Q: What does PBEsol0 give for C11H15AuCl2N2O2 in P1?
A: The computed Eg is 3.41 eV.

When unstrained V (Im-3m) is measured, the band gap is 0 eV (a metal, no gap).
Q: What does PBEsol give for body-centered cubic vanadium (+2% biaxial strain parallel to (111), zero out-of-plane strain)?
A: The computed Eg is 0.00 eV.